First-principles data

r2SCAN+rVV10 predicts that CF4/Ge(100)-(2×1) with OH and H on opposite ends of each dimer and every OH on the same side of the row (non-dissociative adsorption, θ = 0.78 nm⁻²) has a shortest nonbonded distance from adsorbate F to surface H of 2.23 Å and a largest change in C-F bond length on adsorption of -0.007 Å.